- wurtzite BeO (space group P63mc), Cl migration by the vacancy mechanism, path: the lowest for long-range travel within one plane, on O's site, paired with a vacancy of O, charge +3: PBEsol (remark: the pair may not be bound; a rival form or path lies close; not checked against measurements) lowest principal value of the migration dipole tensor, P<sub>saddle</sub> − ⟨P<sub>ground</sub>⟩ with the ground state averaged over its orientations (positive when it dilates the lattice) -2.0 eV, intermediate principal value of the saddle-point elastic dipole tensor relative to the orientation-averaged ground state (positive = expansive) 0.2 eV, largest principal value of the saddle-point elastic dipole tensor relative to the orientationally averaged ground-state dipole tensor (positive for lattice expansion) 11.3 eV
- beta-gallia (space group C2/m), As interstitial, charge state +5, free-carrier scattering neglected, defect concentration 1 × 10²⁰ cm⁻³: r²SCAN + T-matrix and Boltzmann transport (remark: this method missed its lab check on dopants that give free carriers; the defect's scattering is probably a little low) mode-averaged phonon-defect scattering rate at 1.5 THz with only the interatomic force constants (IFCs) perturbed 19 ns⁻¹, mode-averaged phonon-defect scattering rate at 2 THz with only the interatomic force constants (IFCs) perturbed 120 ns⁻¹, mode-averaged phonon-defect scattering rate at 3 THz with only the interatomic force constants (IFCs) perturbed 250 ns⁻¹, mode-averaged phonon-defect scattering rate at 4 THz with only the interatomic force constants (IFCs) perturbed 250 ns⁻¹, mode-averaged phonon-defect scattering rate at 6 THz with only the interatomic force constants (IFCs) perturbed 300 ns⁻¹
- amorphous In-Ga-O with In:Ga = 3:1, O atom (neighbours Ga at 1.82 Å (which has 5 O), Ga at 1.96 Å (6 O), In at 2.13 Å (6 O), In at 2.38 Å (6 O)), no defects, quench #8, broadening = 1 eV, energy calibrated to expt. ZnO peak: LAK with a full core hole on r²SCAN geometries (remark: not checked against measurements; a learned potential made the glass) oxygen K-edge photoabsorption cross section at peak 1 of 3 1.02 Mb, σ<sub>abs</sub> at O K-edge peak 2 of 3 0.96 Mb, peak absorption cross section σ<sub>peak</sub> at the oxygen K edge (3rd peak out of 3) 0.71 Mb
- (101)-oriented alpha-cristobalite SiO<sub>2</sub> with a silanol number of 4.9 OH/nm2 (all single silanols), reaction O-SiI3* + H2O → O-SiI2(OH)* + HI (co-reactant's ligand exchange; following O-H* + SiI4 → O-SiI3* + HI; the grafted Si is bonded to one O of the surface), calculated in a cell of 1.63 square nanometers: transition-state theory on r²SCAN+rVV10 (remark: this method missed its lab check on barriers) base-10 logarithm of the forward reaction rate (s⁻¹ per vacant site) for the gaseous reactant at 1 Torr and 100 °C 0.3, base-10 logarithm of the forward reaction rate (s⁻¹ per vacant site) for the gaseous reactant at 1 Torr and 200 °C 0.4, base-10 logarithm of the forward reaction rate (s⁻¹ per vacant site) for the gaseous reactant at 1 Torr and 300 °C 0.4, base-10 logarithm of the forward reaction rate (s⁻¹ per vacant site) for the gaseous reactant at 1 Torr and 400 °C 0.5, log10 of the rate constant (s⁻¹) for reaction from the adsorbed state at 100 °C 1.7, log10 of the rate constant (s⁻¹) for reaction from the adsorbed state at 200 °C 3.7